We ran HSE06@PBE on the (001) surface of NaH (Fm-3m) (11.9 Å film) and found that its IP is 4.90 eV.
When the (100) surface plane of orthorhombic europium trifluoride (film 9.9 angstroms in thickness) is calculated with HSE, the IP is 8.89 eV.
When the (010) surface of Sr2PbSnO6 (P21/c) (8.8 Å film) is calculated with r²SCAN, the IP is 6.22 eV.
We ran mTASK on a 2D form of triclinic Si₂Te₂I (P1̄) (1 ML) and found that its IP is 5.02 eV.
When the (100) surface of Na2SrCoO4 (I-4) (11.4 Å film) is calculated with r²SCAN+rVV10, the IP is 5.13 eV.
We ran GGA-PBEsol on the (100) surface plane of tetragonal Cs₂CuMnCl₆ (I4/mmm) (film 14.4 angstroms in thickness) and found that its IP is 5.60 eV.
We ran N12 on the (112̄0) surface plane of hexagonal BaCuSb (P6₃/mmc) (film 6.8 angstroms in thickness) and found that its IP is 3.13 eV.
When a 2D form of rhombohedral SbAt₃ (R3̄) (1 ML) is calculated with HSE03, the IP is 6.11 eV.
When the (100) surface plane of tetragonal Cu₂AlBS₄ (I4̄) (film 7.6 angstroms in thickness) is calculated with GGA-PBEsol, the IP is 5.61 eV.
When the (010) surface plane of monoclinic KZrSe₂F (P2₁/m) (film 7.7 angstroms in thickness) is calculated with HLE16, the IP is 6.64 eV.
We ran GGA-PBEsol on the (100) surface of CdHgOSe (Pca21) (16.7 Å film) and found that its IP is 5.41 eV.
We ran HSE06+D3 on a 2D form of monoclinic Sb₂AsSe₂ (C2/m) (N = 2 layers) and found that its IP is 4.59 eV.
When a 2D form of monoclinic InSbS₂Se (P2₁/m) (N = 2 layers) is calculated with r²SCAN+D3(BJ)-ATM, the IP is 5.99 eV.
We ran HSE06+D3 on a sheet of HfPt3Se8 (C2/m) (2 layers) and found that its IP is 5.76 eV.
We ran TM on the (100) surface of Ba2SbSnP (P21/m) (14.7 Å film) and found that its IP is 2.84 eV.
When a 2D form of orthorhombic AuGaTe₂ (Ibam) (N = 2 layers) is calculated with TASK, the IP is 5.34 eV.
We ran LDA on the (112̄0) surface plane of hexagonal KYO₂ (P6₃/mmc) (film 3.4 angstroms in thickness) and found that its IP is 4.27 eV.
When I substituting for Br in a sheet of NbS2Br2 (1 in 12) is calculated with r²SCAN-L, the IP is 5.69 eV.
When the (112̄0) surface plane of rhombohedral Pb₃CdS₂Se₂ (R3̄m) (film 8.3 angstroms in thickness) is calculated with GGA-PBEsol, the IP is 4.87 eV.
We ran r²SCAN+D3(BJ) on the (010) surface plane of orthorhombic RbNa₅As₂ (Immm) (film 13.4 angstroms in thickness) and found that its IP is 2.66 eV.
We ran r²SCAN on the (010) surface plane of orthorhombic K₃Na₂I₅ (Immm) (film 10.3 angstroms in thickness) and found that its IP is 5.97 eV.
When a sheet of Mn2GeI6 (P-31m) (1 layer) is calculated with r²SCAN (remark: not the ground state), the IP is 6.04 eV.
When the (010) surface plane of monoclinic In₂Ga₂STe₅ (Cm) (film 8.3 angstroms in thickness) is calculated with HISS, the IP is 6.19 eV.
We ran HSE on the (010) surface of AuGaTe3 (P-1) (19.2 Å film) and found that its IP is 4.87 eV.
We ran r²SCAN+D4 on V_O[0] (6-fold site) in a sheet of H₂Cd₂O₃ (supercell of 28 atoms) and found that its IP is 2.17 eV.
We ran HSE on a (11-20) film of KCuCl2 (about 10 Å thick (on the ordered crystal's own axes), with Cs for the outermost K) and found that its IP is 6.07 eV.
We ran MS-B86bl on the (110) surface of ScNbO4 (C2/m) (3.7 Å film) and found that its IP is 6.94 eV.
We ran HISS+SOC on the (101̄1) surface plane of trigonal SrOs₂O₆ (P3̄1m) (film 10.2 angstroms in thickness) and found that its IP is 5.02 eV.
We ran HSE on the (112̄0) surface plane of trigonal Ga₃NPSb (P3m1) (film 5.6 angstroms in thickness) and found that its IP is 5.18 eV.
We ran r²SCAN on the (010) surface plane of monoclinic NaHgSe (C2/m) (film 10.7 angstroms in thickness) and found that its IP is 5.06 eV.
We ran MS2 on the (100) surface plane of monoclinic Pb₄S₃Se (P2₁/m) (film 7.9 angstroms in thickness) and found that its IP is 4.70 eV.
We ran HSE06+D3(BJ) on a sheet of Hf2VSnSe8 (P2/m) (2 layers) (remark: not the ground state) and found that its IP is 6.11 eV.